Simulation summary

Calculations on ScInCS (space group P2/m) with PET-OMat-S (machine-learned potential) yield a Sc2CS–In2CS mixing energy (R-3m endmembers as reference) of 38.74 meV/atom. Calculations on Sc5In3C4S4 (space group Cm) with r2SCAN yield a Sc2CS–In2CS mixing energy (R-3m endmembers as reference) of 12.21 meV/atom.